According to PBE0-D3(BJ)//ωB97X-D3(BJ), the gas-phase dissociative ionization e⁻ + (SiMeCl2)2 → CH3SiClSiCl2CH3 + Cl⁺ + 2 e⁻ (parent molecule: 1,1,2,2-tetrachloro-1,2-dimethyldisilane) (remark: not checked against measurements) has a 0 K thermochemical limit for the reaction of 17.59 eV.
According to CCSD(T)//ωB97X-D3(BJ), the gas-phase dissociative electron attachment e⁻ + AsHPh → AsH + Ph⁻ (remark: not checked against measurements) has a 0 K thermochemical limit for the reaction of 1.93 eV.
According to PBE0-D3(BJ)//ωB97X-D3(BJ), the gas-phase dissociative electron attachment e⁻ + NbF3Cl2 → NbF2Cl2 + F⁻ (remark: not checked against measurements) has a 0 K thermochemical limit for the reaction of 1.52 eV.
At the ωB97M-V//ωB97X-D3(BJ) level, the gas-phase dissociative electron attachment e⁻ + Ir(hfac)(CO) → Ir(CO)⁻ + hfac (hfac: hexafluoroacetylacetonato) (remark: not checked against measurements) shows a 0 K thermochemical limit for the reaction of 2.78 eV.
According to ωB97M-V//ωB97X-D3(BJ), the gas-phase dissociative electron attachment e⁻ + GaMe2(CF3) → GaMe(CF3) + CH3⁻ (remark: not checked against measurements) has a 0 K thermochemical limit for the reaction of 3.22 eV.
At the PBE0-D3(BJ)//ωB97X-D3(BJ) level, the gas-phase dissociative ionization e⁻ + HfCl3(OMe) → HfCl3 + OCH3⁺ (rearranged) + 2 e⁻ (remark: not checked against measurements) shows a 0 K thermochemical limit for the reaction of 12.54 eV.
According to CCSD(T)//ωB97X-D3(BJ), the gas-phase dissociative electron attachment e⁻ + GeCp(OH) → GeCp⁻ (rearranged) + OH (remark: not checked against measurements) has a 0 K thermochemical limit for the reaction of 3.69 eV.
According to PBE0-D3(BJ)//ωB97X-D3(BJ), the dissociative (e,2e) ionization of gas-phase InH(NH2)2 to NH2⁺ and neutral InH(NH2) (remark: not checked against measurements) has a 0 K thermochemical limit for the reaction of 14.13 eV.
According to ωB97M-V//ωB97X-D3(BJ), the gas-phase ion-pair formation e⁻ + GeMe(NH2)3 → GeMe(NH2)2⁺ + NH2⁻ + e⁻ (remark: not checked against measurements) has a 0 K thermochemical limit for the reaction of 8.93 eV.
According to ωB97M-V//ωB97X-D3(BJ), the gas-phase dissociative electron attachment e⁻ + SnCl3(OMe) → SnCl2(OMe)⁻ + Cl (remark: not checked against measurements) has a 0 K thermochemical limit for the reaction of -0.24 eV.
At the r²SCAN-D4//ωB97X-D3(BJ) level, the H-loss channel forming CHFBr⁻ in DEA to gaseous CH2FBr (remark: not checked against measurements) shows a 0 K thermochemical limit for the reaction of 2.79 eV.
According to PBE0-D3(BJ)//ωB97X-D3(BJ), the formation of the FeF(CO)⁺/F⁻ ion pair in electron collisions with free FeF2(CO) molecules (remark: not checked against measurements) has a 0 K thermochemical limit for the reaction of 9.50 eV.
According to B2GP-PLYP-D3(BJ)//ωB97X-D3(BJ), the gas-phase reaction e + GaH(OH)2 → Ga(OH)2 + H⁺ + 2e (remark: not checked against measurements) has a 0 K thermochemical limit for the reaction of 16.89 eV.
At the B2GP-PLYP-D3(BJ)//ωB97X-D3(BJ) level, the gas-phase dissociative ionization e⁻ + Si(nBu)F2 → SiF2⁺ + nBu + 2 e⁻ (remark: not checked against measurements) shows a 0 K thermochemical limit for the reaction of 12.30 eV.
At the B2GP-PLYP-D3(BJ)//ωB97X-D3(BJ) level, SO2(OH)⁻ formation through loss of neutral CF3 in DEA to gaseous CF3SO3H (parent molecule: trifluoromethanesulfonic acid) (remark: not checked against measurements) shows a 0 K thermochemical limit for the reaction of -0.45 eV.
According to CCSD(T)//ωB97X-D3(BJ), dissociative ionization of gaseous WF3(NH2) to WF3⁺ + NH2 + 2e⁻ by electron impact (remark: not checked against measurements; a ground state's spin is unsure) has a 0 K thermochemical limit for the reaction of 12.32 eV.
At the CCSD(T)//ωB97X-D3(BJ) level, the gas-phase dissociative electron attachment e⁻ + AsHMe → AsMe⁻ + H (remark: not checked against measurements) shows a 0 K thermochemical limit for the reaction of 2.14 eV.
According to B2GP-PLYP-D3(BJ)//ωB97X-D3(BJ), the gas-phase dissociative electron attachment e⁻ + ScHEt2 → ScEt2⁻ + H (remark: not checked against measurements) has a 0 K thermochemical limit for the reaction of 2.41 eV.
According to CCSD(T)//ωB97X-D3(BJ), the gas-phase dissociative ionization e⁻ + SiEt2 → SiEt + C2H5⁺ + 2 e⁻ (remark: not checked against measurements) has a 0 K thermochemical limit for the reaction of 11.07 eV.
According to r²SCAN-D4//ωB97X-D3(BJ), the gas-phase reaction e + SnH3Cl → SnH3 + Cl⁺ + 2e (remark: not checked against measurements) has a 0 K thermochemical limit for the reaction of 16.94 eV.
At the PBE0-D3(BJ)//ωB97X-D3(BJ) level, the gas-phase dissociative electron attachment e⁻ + OsCp → Os⁻ + Cp (remark: not checked against measurements; a structure keeps a stray imaginary mode) shows a 0 K thermochemical limit for the reaction of 2.45 eV.
According to ωB97M-V//ωB97X-D3(BJ), the gas-phase ion-pair formation e⁻ + HfCpF2 → HfF2⁺ + Cp⁻ + e⁻ (remark: not checked against measurements) has a 0 K thermochemical limit for the reaction of 10.24 eV.
According to ωB97M-V//ωB97X-D3(BJ), the gas-phase reaction e + PFCl → PCl + F⁺ + 2e (remark: not checked against measurements) has a 0 K thermochemical limit for the reaction of 22.36 eV.
According to r²SCAN-D4//ωB97X-D3(BJ), the gas-phase dissociative ionization e⁻ + AlMe(SH) → Al(SH)⁺ + CH3 + 2 e⁻ (remark: not checked against measurements) has a 0 K thermochemical limit for the reaction of 10.17 eV.
According to B2GP-PLYP-D3(BJ)//ωB97X-D3(BJ), dissociative electron attachment to gas-phase Ti(SH)2 forming SH⁻ and Ti(SH) (remark: not checked against measurements) has a 0 K thermochemical limit for the reaction of 1.59 eV.
According to PBE0-D3(BJ)//ωB97X-D3(BJ), the gas-phase ion-pair formation e⁻ + Ru(allyl)Br(CO) → Ru(allyl)(CO)⁺ + Br⁻ + e⁻ (remark: not checked against measurements) has a 0 K thermochemical limit for the reaction of 7.23 eV.
According to ωB97M-V//ωB97X-D3(BJ), the dissociative (e,2e) ionization of gas-phase CoCl(CO)2 to CO⁺ and neutral CoCl(CO) (remark: not checked against measurements) has a 0 K thermochemical limit for the reaction of 15.04 eV.
According to B2GP-PLYP-D3(BJ)//ωB97X-D3(BJ), gas-phase negative ion formation via e⁻ + OBr2 → BrO + Br⁻ (remark: not checked against measurements) has a 0 K thermochemical limit for the reaction of -1.92 eV.
At the r²SCAN-D4//ωB97X-D3(BJ) level, gas-phase negative ion formation via e⁻ + Al(SiH3)Cl → Al(SiH3) + Cl⁻ (remark: not checked against measurements) shows a 0 K thermochemical limit for the reaction of 0.56 eV.
According to PBE0-D3(BJ)//ωB97X-D3(BJ), the gas-phase dissociative ionization e⁻ + O2 → O⁺ + O + 2 e⁻ (parent molecule: oxygen) (remark: not checked against measurements) has a 0 K thermochemical limit for the reaction of 19.11 eV.
According to ωB97M-V//ωB97X-D3(BJ), the gas-phase dissociative electron attachment e⁻ + Mo(NtBu)F → Mo(NtBu)⁻ + F (remark: not checked against measurements) has a 0 K thermochemical limit for the reaction of 5.40 eV.
At the B2GP-PLYP-D3(BJ)//ωB97X-D3(BJ) level, the gas-phase dissociative electron attachment e⁻ + MgH(OMe) → MgH + OCH3⁻ (remark: not checked against measurements) shows a 0 K thermochemical limit for the reaction of 2.68 eV.